DFT results

At the LDA level, ordered MgS0.6Se0.2Te0.2 (Imm2, No. 44) shows a calculated smallest direct gap of 2.033 eV.

At the r2SCAN+SOC level, La6As2SbBi3 (C2/m, No. 12) (1.5 GPa) shows a calculated band gap of 0.00 eV.

At the PBEsol level, the sodium strontium phosphide NaSrP (F-43m, No. 216) (remark: without LO-TO splitting) shows a highest zone-center phonon of 210 cm-1.

At the AM05 level, the Ti-Ta-W compound Ti2TaW5 (C2/m, No. 12) (+4.5% biaxial strain in (001), no Poisson relaxation) shows a density of states within about 0.2 eV of the Fermi level of 0.966 states/eV per atom.

At the r2SCAN level, H2AsPZrO6 (P3, No. 143) shows an electron effective mass of 2.09 m_e.

According to LDA, the La-Ni-Ga compound LaNi2Ga2 (I4/mmm, No. 139) (remark: doubtful: it includes the strain energy of another functional's geometry) has a formation energy of -0.52 eV/atom.

According to r2SCAN, Si2Ge3C (Imm2) (+1.5% shear strain between [010] and [100]) has a density of states within about 0.2 eV of the Fermi level of 0.025 states/eV per atom, an energy relative to the unstrained cell of 0.722 meV/atom and a shear stress of 0.863 GPa.

At the r2SCAN+rVV10 level, ordered CoPSe0.25S0.75 (R3, No. 146) shows an electron effective mass of 3.39 m_e.

According to r2SCAN+D3(BJ), the lead chloride PbCl4 (C2/c, No. 15) has a calculated smallest direct gap of 2.117 eV.

At the r2SCAN+SOC level, the Ti-Sn compound Ti3Sn (Pm-3m, No. 221) (under biaxial strain of -1.6% in the (001) plane) shows a density of states within about 0.2 eV of the Fermi level of 1.232 states/eV per atom, a mean Fermi velocity of 2.080 10⁵ m/s, an energy relative to the unstrained cell of 2.279 meV/atom and a mean in-plane stress, positive in tension of -1.247 GPa.

According to WC, LaLu3N2Se2F2 (Cm, No. 8) (+1% biaxial strain in (010), no Poisson relaxation) has a calculated band gap of 1.41 eV.

According to r2SCAN+D3(BJ), In3GaSe2S2 (R3m) (at 4.5 GPa) has a lowest optical phonon at the zone centre (negative if imaginary) of 33.84 cm⁻¹.